We ran LDA on KLaAl2Ge2 [Pmm2] and found that its calculated energy band gap is 0.00 eV.
We ran PET-OMAD-S+D3(BJ) (machine-learned potential) on NaLiNb2O6 [R3] (-1.6% (11-20) biaxial strain) and found that its mean atomic volume is 10.9 Å³/atom.
When Cu3Se2 [P-421m] (-1% biaxial strain in the (001) plane) is calculated with r²SCAN, the near-Fermi-level density of states (DOS, window half-width ≈ 0.2 eV) is 0.831 states/eV per atom, the strain energy is 0.788 meV/atom and the ⟨σ_∥⟩ (tension positive) is -0.746 GPa.
We ran PET-OMAD-S (machine-learned potential) on Hg4SSeTe2 [P3m1] (+1.6% uniaxial strain along [0001]) and found that its mean atomic volume is 30.9 Å³/atom.
We ran vdW-DF-C09 on potassium sulfide (K2S) [Pnma] (lattice parameters set to Rb2S values) (remark: doubtful) and found that its m_h* (harmonic average over directions) is 3.201 m₀.
We ran PET-OMAD-S+D3(BJ) (machine-learned potential) on LiCuS2 [Pnnm] (-1.5% biaxial strain in the (010) plane) and found that its strain energy is 2.561 meV/atom and its ⟨σ_∥⟩ (tension positive) is -1.857 GPa.
When W3TaS6Se2 [Imm2] is calculated with rev-vdW-DF2, the ΔE_f is -0.96 eV/atom.
When a 2D sheet of molybdenum disulfide (MoS2) (in-plane uniaxial ε = -1.6%, ⊥ shortest lattice translation) is calculated with PBEsol (remark: without LO-TO splitting), the highest Γ-point phonon frequency is 474 cm-1.
When CdZnSSe [P3m1] ([0001] axis strained uniaxially by -1.6%) is calculated with PBEsol, the mean atomic volume is 23.4 Å³/atom.
When LaYSc2O6 [Cm] ([100] axis strained uniaxially by +1.5%) is calculated with PBEsol, the mean atomic volume is 13.1 Å³/atom.
We ran PET-OMAD-S (machine-learned potential) on PbZnSe2 [P3m1] and found that its mean atomic volume is 29.1 Å³/atom.
We ran r2SCAN+rVV10 on InGaSe2 [P63mc] and found that its mean atomic volume is 27.0 Å³/atom.
We ran PBEsol on MnCoNi6 [P4/mmm] and found that its ΔE_f is -0.03 eV/atom.
When AgBiCr2O8 [I-4] ([100], [001] shear strain component = +5.4%) is calculated with PBEsol, the average nearest-neighbor distance is 1.777 Å, the shortest center-to-vertex distance in the Ag coordination polyhedron is 2.343 Å and the longest Ag–neighbour distance in the first coordination sphere is 2.584 Å.
We ran PET-OMat-S (machine-learned potential) on CrTiN2 [P4/mmm] (-3% uniaxial strain along [001]) and found that its strain energy is 13.24 meV/atom and its stress along the uniaxial loading direction (positive for tension) is -16.41 GPa.
We ran HSE06 on CdZnSeTe [P3m1] (-0.5% biaxial strain in the (0001) plane) and found that its calculated minimum vertical band gap is 0.445 eV.